Relaxed structures from a DFT study of the etch step (*Ge)2(*GeH)Ge• + F2(g) → (*Ge)2(*GeH)GeF + F(g) (the dangling bond taking F from F2) on Ge(100)-(2×1), with one H on each dimer atom

They can include metastable forms, forms that only their symmetry keeps from distorting, and reference structures, such as a clean host or a free molecule. Many lattices were held, and may come from another functional. Learned potentials proposed many of the starting structures, and made any amorphous part.

A slab (2 F, 56 Ge and 23 H atoms, net moment 1 μB), relaxed in r2SCAN+rVV10 with the first 32 atoms held:
81
Lattice="11.3135 0 0 0 11.3135 0 0 0 27.5" pbc="T T F"
H 3.677 0.849 6.007
H 9.331 0.846 6
H 4.808 1.98 6.007
H 10.467 1.982 6
H 0.846 3.674 6
H 6.505 3.677 6.007
H 1.982 4.811 6
H 7.637 4.808 6.007
H 3.674 6.503 6
H 9.334 6.505 6.007
H 4.811 7.639 6
H 10.465 7.637 6.007
H 0.849 9.334 6.007
H 6.503 9.331 6
H 1.98 10.465 6.007
H 7.639 10.467 6
Ge 2.828 0 6.937
Ge 8.485 0 6.937
Ge 0 2.828 6.937
Ge 5.657 2.828 6.937
Ge 2.828 5.657 6.937
Ge 8.485 5.657 6.937
Ge 0 8.485 6.937
Ge 5.657 8.485 6.937
Ge 1.414 1.414 8.352
Ge 7.071 1.414 8.352
Ge 4.243 4.243 8.352
Ge 9.899 4.243 8.352
Ge 1.414 7.071 8.352
Ge 7.071 7.071 8.352
Ge 4.243 9.899 8.352
Ge 9.899 9.899 8.352
Ge 11.291 0.023 9.765
Ge 2.821 2.844 9.764
Ge 8.51 2.803 9.77
Ge 0.01 5.639 9.759
Ge 5.633 5.681 9.766
Ge 2.852 8.462 9.767
Ge 8.469 8.493 9.764
Ge 5.674 11.303 9.759
Ge 4.26 1.427 11.123
Ge 7.07 4.243 11.1
Ge 9.886 7.053 11.122
Ge 1.413 9.9 11.098
Ge 1.412 4.245 11.227
Ge 7.068 9.901 11.227
Ge 9.901 1.412 11.275
Ge 4.245 7.069 11.273
Ge 5.695 2.838 12.507
Ge 8.475 5.618 12.506
Ge 0.003 8.476 12.466
Ge 2.837 11.31 12.467
Ge 0.029 2.834 12.71
Ge 2.796 5.651 12.707
Ge 5.661 8.518 12.708
Ge 8.479 11.283 12.709
Ge 1.495 1.326 14.018
Ge 7.001 1.452 14.044
Ge 4.243 4.114 14.005
Ge 9.86 4.312 14.045
Ge 7.2 7.071 14.004
Ge 1.339 7.157 14.035
Ge 9.988 9.819 14.018
Ge 4.156 9.974 14.036
Ge 5.126 0.511 15.309
Ge 3.345 2.262 15.322
Ge 5.62 5.695 15.251
Ge 10.803 6.187 15.309
Ge 9.052 7.968 15.321
Ge 2.299 9.014 15.308
Ge 0.53 10.783 15.282
Ge 8.245 3.067 15.357
F 4.434 6.883 15.822
H 8.809 2.501 16.687
H 0.126 11.188 16.718
H 5.51 0.129 16.756
H 2.963 2.678 16.758
F 6.195 5.116 16.805
H 11.186 5.804 16.755
H 8.636 8.351 16.757
H 2.639 8.672 16.769

A slab (2 F, 56 Ge and 23 H atoms, net moment 1 μB), relaxed in r2SCAN+rVV10 with the first 32 atoms held:
81
Lattice="11.3135 0 0 0 11.3135 0 0 0 27.5" pbc="T T F"
H 3.677 0.849 6.007
H 9.331 0.846 6
H 4.808 1.98 6.007
H 10.467 1.982 6
H 0.846 3.674 6
H 6.505 3.677 6.007
H 1.982 4.811 6
H 7.637 4.808 6.007
H 3.674 6.503 6
H 9.334 6.505 6.007
H 4.811 7.639 6
H 10.465 7.637 6.007
H 0.849 9.334 6.007
H 6.503 9.331 6
H 1.98 10.465 6.007
H 7.639 10.467 6
Ge 2.828 0 6.937
Ge 8.485 0 6.937
Ge 0 2.828 6.937
Ge 5.657 2.828 6.937
Ge 2.828 5.657 6.937
Ge 8.485 5.657 6.937
Ge 0 8.485 6.937
Ge 5.657 8.485 6.937
Ge 1.414 1.414 8.352
Ge 7.071 1.414 8.352
Ge 4.243 4.243 8.352
Ge 9.899 4.243 8.352
Ge 1.414 7.071 8.352
Ge 7.071 7.071 8.352
Ge 4.243 9.899 8.352
Ge 9.899 9.899 8.352
Ge 0.001 0.013 9.76
Ge 8.487 2.813 9.76
Ge 2.805 2.853 9.766
Ge 0.018 5.637 9.758
Ge 5.644 5.655 9.762
Ge 2.845 8.482 9.759
Ge 8.46 8.509 9.766
Ge 5.684 11.287 9.766
Ge 4.245 1.414 11.095
Ge 7.044 4.209 11.143
Ge 9.897 7.072 11.095
Ge 1.449 9.925 11.136
Ge 9.896 1.412 11.203
Ge 4.245 7.075 11.206
Ge 1.409 4.249 11.257
Ge 7.073 9.9 11.273
Ge 2.876 0.042 12.531
Ge 5.624 2.78 12.543
Ge 8.477 5.644 12.466
Ge 0.004 8.494 12.453
Ge 8.517 0.026 12.694
Ge 11.266 2.83 12.672
Ge 2.827 5.707 12.677
Ge 5.628 8.459 12.695
Ge 1.405 1.347 13.986
Ge 4.309 4.258 14.004
Ge 9.816 4.318 14.02
Ge 7.136 6.993 14.016
Ge 1.333 7.165 14.009
Ge 9.98 9.821 14.003
Ge 7.048 1.48 14.061
Ge 4.166 9.931 14.056
Ge 2.855 2.792 15.29
Ge 7.964 3.369 15.314
Ge 6.182 5.149 15.331
Ge 10.79 6.184 15.266
Ge 9.019 7.953 15.263
Ge 2.277 9.015 15.311
Ge 0.511 10.787 15.29
Ge 5.964 11.004 15.317
H 7.063 9.899 15.374
F 3.999 1.628 16.011
H 2.182 3.456 16.516
H 11.182 5.802 16.712
H 8.659 8.326 16.718
H 0.113 11.189 16.727
H 8.36 2.992 16.756
H 2.646 8.625 16.757
F 5.723 11.258 17.041

A slab (1 F, 56 Ge and 23 H atoms), relaxed in r2SCAN+rVV10 with the first 32 atoms held:
80
Lattice="11.3135 0 0 0 11.3135 0 0 0 27.5" pbc="T T F"
H 3.677 0.849 6.007
H 9.331 0.846 6
H 4.808 1.98 6.007
H 10.467 1.982 6
H 0.846 3.674 6
H 6.505 3.677 6.007
H 1.982 4.811 6
H 7.637 4.808 6.007
H 3.674 6.503 6
H 9.334 6.505 6.007
H 4.811 7.639 6
H 10.465 7.637 6.007
H 0.849 9.334 6.007
H 6.503 9.331 6
H 1.98 10.465 6.007
H 7.639 10.467 6
Ge 2.828 0 6.937
Ge 8.485 0 6.937
Ge 0 2.828 6.937
Ge 5.657 2.828 6.937
Ge 2.828 5.657 6.937
Ge 8.485 5.657 6.937
Ge 0 8.485 6.937
Ge 5.657 8.485 6.937
Ge 1.414 1.414 8.352
Ge 7.071 1.414 8.352
Ge 4.243 4.243 8.352
Ge 9.899 4.243 8.352
Ge 1.414 7.071 8.352
Ge 7.071 7.071 8.352
Ge 4.243 9.899 8.352
Ge 9.899 9.899 8.352
Ge 11.292 0.022 9.762
Ge 8.508 2.806 9.764
Ge 2.809 2.851 9.763
Ge 0.019 5.636 9.761
Ge 5.634 5.679 9.761
Ge 2.85 8.463 9.764
Ge 8.464 8.506 9.763
Ge 5.677 11.295 9.762
Ge 4.242 1.416 11.099
Ge 7.069 4.245 11.093
Ge 9.898 7.071 11.096
Ge 1.414 9.9 11.095
Ge 9.901 1.414 11.264
Ge 1.414 4.244 11.257
Ge 4.245 7.07 11.263
Ge 7.071 9.901 11.256
Ge 5.658 2.832 12.467
Ge 8.482 5.657 12.466
Ge 0.004 8.483 12.462
Ge 2.83 11.312 12.464
Ge 0.01 2.825 12.724
Ge 2.824 5.657 12.722
Ge 5.657 8.494 12.722
Ge 8.49 11.306 12.724
Ge 1.498 1.329 14.025
Ge 6.993 1.483 14.018
Ge 4.298 4.152 14.031
Ge 9.832 4.323 14.017
Ge 7.161 7.017 14.027
Ge 1.333 7.151 14.025
Ge 9.987 9.816 14.023
Ge 4.164 9.983 14.026
Ge 6.223 5.093 15.223
Ge 5.133 0.528 15.294
Ge 3.356 2.284 15.303
Ge 7.993 3.322 15.28
Ge 10.786 6.182 15.292
Ge 9.029 7.959 15.299
Ge 2.308 9.008 15.292
Ge 0.536 10.779 15.29
H 5.521 0.148 16.741
H 2.974 2.674 16.748
H 8.334 2.984 16.748
H 11.163 5.793 16.74
H 8.638 8.342 16.744
H 2.696 8.619 16.736
H 0.148 11.163 16.736
F 5.814 5.506 16.891
